Simulation summary

LDA predicts that the (100) surface of CeNiGe3 [I4mm] has a surface energy σ of 1.10 J/m2.

r²SCAN gives the (10-12) facet of YCuSb [P63/mmc, No. 194] a surface energy σ of 1.16 J/m2.

r²SCAN gives Be4ZrN4 [P4/nbm, No. 125] a shear modulus μ of 81 GPa and a Young's modulus (Y) of 213 GPa.

r2SCAN+rVV10 gives Zr6AuBi2 [P-62m, No. 189] a V/N of 22.9 Å³ per atom.

r2SCAN+rVV10 predicts that CrV2W3O17 [P1, No. 1] has a net magnetization of 0.00 μB/atom.

r2SCAN+rVV10 predicts that the (112) surface of Cs4Bi2O5 [Cmcm] has a surface energy σ of 0.26 J/m2.

r2SCAN+rVV10 predicts that LiSn2Te3 [P-3m1, No. 164] has a shear modulus μ of 18 GPa and a Young's modulus (Y) of 47 GPa.

r²SCAN predicts that the (111) facet of CaCu4Au3O12 [Im-3, No. 204] has a surface energy σ of 1.36 J/m2.